| Compound | Method | Stretched Br-Si bond length in the TS geometry (bond breaking) [angstrom] | Imaginary frequency of the transition state (magnitude, rigid slab) [cm⁻¹] | net QTAIM charge on the adsorbate in the transition state [e] | ZPE difference between transition state and initial state [eV] |
|---|---|---|---|---|---|
| elementary step SiHBr<sub>2</sub>* + * → SiHBr* + Br* on W(110) | rev-vdW-DF2 | 2.51 | 15 | -0.57 | -0.01 |